Compound & Space group & Case & Functional & Total magnetic moment per atom [Bohr magnetons per atom] \\
\hline
BaMn2Ge2 & I4/mmm & - & PBEsol & 0.85 \\
MnNi7 & Fm-3m & at 8 GPa & PBEsol & 0.95 \\
MnNi5Ga4 & P4/mmm & at 20 GPa & PBEsol+SOC & 0.40 \\
ZrCrSb & Pnma & +1.6% uniaxial strain along [010], other dimensions held & TM & 0.00 \\